Calculated properties

When monoclinic Mg2C2O3Se3 (space group C2) is calculated with RPBE (remark: doubtful), the electron effective mass is 2.57 m0.
When rhombohedral ordered PbS0.6Te0.4 (space group R-3m) ((0001) in-plane biaxial strain of +1.6%, no out-of-plane cell relaxation) is calculated with GGA-PBE (remark: doubtful), the electron effective mass is 0.13 m0.
When monoclinic ordered Hf0.75Zr0.25S1.25Se0.75 (space group Pm) is calculated with GLLB-SC (remark: doubtful), the electron effective mass is 0.53 m0.
We ran vdW-DF-C09 on triclinic ordered Ge0.5Sn0.5Si2N4 (space group P1) and found that its electron effective mass is 0.38 m0.
When monoclinic ordered Hf0.5Zr0.5O2 (space group Pc) is calculated with GGA-PBEsol (remark: doubtful), the electron effective mass is 1.76 m0.
When Zr3SiGe2O12 (space group P2) is calculated with GGA-PBE, the electron effective mass is 0.73 m0.
We ran r²SCAN on wurtzite AlSb (remark: doubtful) and found that its electron effective mass is 0.16 m0. When AlSb (F-43m) is measured, the electron mass is 0.3 m_e (optical).
We ran GLLB-SC on hexagonal ordered Mo0.5W0.5S2 (space group P-6m2) (under biaxial strain of -0.8% in the (0001) plane) and found that its electron effective mass is 0.58 m0.
When trigonal Ga5AlP4As2 (space group P3m1) is calculated with GGA-PBEsol, the electron effective mass is 0.22 m0.
When Ge2BiAsTe5 (space group P3m1) is calculated with rev-vdW-DF2, the electron effective mass is 0.10 m0.
We ran GGA-PBEsol on orthorhombic Ba3HfPb2O9 (space group Amm2) (remark: doubtful: the gap is so narrow that the bands may be inverted) and found that its electron effective mass is 0.15 m0.
We ran GGA-PBEsol on orthorhombic Ba2SnTiO6 (space group Amm2) (+1.5% strain applied along the [001] axis) and found that its electron effective mass is 0.45 m0.
When beta-Hg2MoO4 (+2.4% strain applied along the [001] axis) is calculated with r²SCAN+D3(BJ) (remark: doubtful), the electron effective mass is 1.27 m0.
We ran GGA-PBEsol on cubic TiO2 (space group Fd-3m) (under biaxial strain of -2.4% in the (001) plane) and found that its electron effective mass is 0.91 m0. As measured, unstrained TiO2 (anatase, I41/amd) has an electron mass of 1 m_e (smallest effective mass, slightly oxygen-deficient).
When rhombohedral ordered Mg0.5Cd0.5S (space group R-3m) (uniaxial [11-20] strain of -2.4%, laterally clamped) is calculated with PBE+D4 (remark: doubtful), the electron effective mass is 0.29 m0.
When SnO (space group Cmce) is calculated with r²SCAN, the electron effective mass is 0.31 m0.
When monoclinic Mg2P2O7 (space group C2/m) (in the unit cell of Mg2As2O7) is calculated with LAK, the electron effective mass is 0.44 m0.
When orthorhombic SrPbTi2O6 (space group Pmm2) ([001]–[100] shear strain: +4.5%) is calculated with GGA-PBEsol, the electron effective mass is 0.71 m0.
When monoclinic ordered GaAl0.5In0.5Se3 (space group Cm) is calculated with GGA-PBE, the electron effective mass is 0.17 m0.
When orthorhombic Ga2BP3 (space group Imm2) is calculated with GLLB-SC, the electron effective mass is 0.35 m0.
When tetragonal ordered BaZr0.5Ti0.5O3 (space group P4/mmm) (external pressure of 6 GPa) is calculated with PW91 (remark: doubtful), the electron effective mass is 0.69 m0.
We ran rVV10 on trigonal ordered ZnS0.5Se0.5 (space group P3m1) (under biaxial strain of -3.6% in the (0001) plane) and found that its electron effective mass is 0.12 m0.
When cubic NaSr2O6Cl (space group Fm-3m) is calculated with GGA-PBE, the electron effective mass is 0.54 m0.
We ran GGA-PBE on MgZn2O3 (space group P3m1) and found that its electron effective mass is 0.21 m0.
When cubic CaTi2GeO6 (space group Fm-3m) (external pressure of 6 GPa) is calculated with optB88-vdW, the electron effective mass is 0.55 m0.
When monoclinic TiVO4 (space group P2_1/m) (under biaxial strain of -3% in the (100) plane) is calculated with PBE+U (remark: doubtful: the cells may differ in a second way, such as a distortion that only some of them made, so their differences needn't come from the stated change), the electron effective mass is 1.39 m0.
When rhombohedral ordered MgS0.5Se0.5 (space group R3m) is calculated with r²SCAN, the electron effective mass is 0.25 m0.
We ran GGA-PBE on trigonal ordered Cd0.125Hg0.125Zn0.75S (space group P3m1) and found that its electron effective mass is 0.17 m0.
When monoclinic In2GaP3 (space group Cm) is calculated with GLLB-SC, the electron effective mass is 0.12 m0.
When orthorhombic SiO2 (space group Fddd) (+1% strain applied along the [100] axis) is calculated with GGA-PBE, the electron effective mass is 0.55 m0. Experiment gives SiO2 (amorphous) an electron mass of 0.5 m_e (film, tunnelling effective mass, thermally grown thin oxide, Fowler-Nordheim tunnelling).
We ran GLLB-SC on a sheet of GeBiSbTe4 (+3% biaxial strain in its plane) and found that its electron effective mass is 0.11 m0.
We ran GGA-PBEsol on orthorhombic NaH2AlCO5 (space group Imma) (-2% strain applied along the [001] axis) (remark: doubtful) and found that its electron effective mass is 1.70 m0.